DFT results

DFT (r2SCAN) gives rhombohedral SnGe3S2Te2 (R-3m) (remark: doubtful: the gap is so narrow that the bands may be crossed or inverted) a calculated band gap of 0.14 eV.
rVV10 predicts that monoclinic NbW2S6 (Cm) (on the lattice of NbW2Se6) has a density of states within about 0.2 eV of the Fermi level of 0.293 states/eV per atom.
hybrid DFT (HSE06) gives hexagonal Ba4Nb2O9 (P63/m) a volume of 17.6 Å³/atom.
rVV10 predicts that monoclinic C2H10BN (P21/c) (at 3 GPa) has a mean electron mass of 0.98 m_e.